compound, space group, method, optical absorption per unit volume of a small spherical particle in water between 400 and 700 nm [μm²/μm³], optical absorption per unit volume of a small spherical particle in water between 700 and 1350 nm [μm²/μm³]
LaRhTl, P-62m, r2SCAN, 16, 6.5
AuNi2Y3, "P4/mmm, #123", r2SCAN, 26, 8.4
SrMg2Zn9, R-3m, r2SCAN, 8.7, 3.1
CaInNi, "Pnma, #62", r2SCAN, 23, 6.1
CeFe2P2, I4/mmm, r2SCAN, 18, 4.8
BaMg4Si3, "P4/mmm, #123", r2SCAN, 7.5, 1.5
In2Mg5Sn2, "C2/m, #12", r2SCAN, 8.6, 3.2
ZrTa4Mn5, P4/mmm, r2SCAN, 7.0, 2.8
Au4Ca3Ga4, "Immm, #71", r2SCAN, 20, 5.4
CaYIn4, Pmmm, r2SCAN, 14, 5.4
CaSn6Ta6, "P6/mmm, #191", r2SCAN, 14, 5.1
CaPPt, "I41md, #109", r2SCAN, 24, 9.4
In3MgRh4, "I4/mmm, #139", r2SCAN, 19, 5.9
Sc2Ni3Cu, P63/mmc, r2SCAN, 16, 3.8
Mg2SSn, "R-3m, #166", r2SCAN, 23, 5.5
Ni2Cu2Zn, C2/m, r2SCAN, 18, 5.1
Rh2NiSi, Fm-3m, r2SCAN, 13, 4.2
AgPt3Sc4, "R-3m, #166", r2SCAN, 30, 6.1
NiRuIrPt, P4mm, r2SCAN, 7.7, 1.8
Ag9Bi2Sr, "R-3m, #166", r2SCAN, 21, 4.0
MgZn6Zr, "Amm2, #38", r2SCAN, 12, 4.7
IrMg2Zn, "Pmmn, #59", r2SCAN, 18, 4.8
YSi2, P6/mmm, r2SCAN, 13, 3.8
GaMn3, "Fm-3m, #225", r2SCAN, 14, 8.0
Ga2Ir3Mg2, "R-3m, #166", r2SCAN, 24, 4.8
Au6Hf2Mg, "C2/m, #12", r2SCAN, 13, 6.3
HfRu3Sc2, "P-3m1, #164", r2SCAN, 12, 10
CuNiZn, "Imm2, #44", r2SCAN, 21, 4.3
Al4Ca2Ge2Ni, "I4/mmm, #139", r2SCAN, 8.0, 3.7
AlCr6Ge, "Pm-3, #200", r2SCAN, 9.6, 3.7
YCuAuIn, F-43m, r2SCAN, 22, 4.3
B2CErNi2, "I4/mmm, #139", r2SCAN, 17, 6.5